According to phonons alone in r²SCAN, at 300 K, Sc₄GeS₃ [I4/mmm] has an electronic mean free path ℓ at T = 300 K from r²SCAN, with any spin–orbit coupling correction included of 7.3 nm and a phonon contribution to the electrical resistivity at 300 K at the r2SCAN level, with any spin-orbit coupling (SOC) correction included of 21.85 uOhm cm.